- vacuum-separated HfO₂ (001) slab containing 6 cation layers and constructed from the monoclinic structure (space group P21/c), 2×1 surface cell, unpassivated surfaces, 2 Dy_Hf and 1 V_O per 53 Å² supercell, dopants in the central layers of the slab: r²SCAN+rVV10 (remark: not checked against measurements) mean CN_eff(Dy) 6.15, ⟨d_bond⟩ of Dy 2.250 Å, avg. Dy partial charge (Bader) 2.10 e, Dy–Dy nearest-neighbour separation 5.95 Å, smallest separation between dysprosium and a vacant oxygen site 2.07 Å, mean change of the bond vectors well away from the dopants 0.08 Å